Computed values

crystal  symmetry  system  theory  remark  residual resistivity per atomic percent in the dilute limit [μΩ cm per at.%]
RuSi (ruthenium monosilicide)  Pm-3m  fluorine dopant on a silicon site  RPBE + defect scattering theory  not checked against measurements; may not be converged with the cell's size  13.6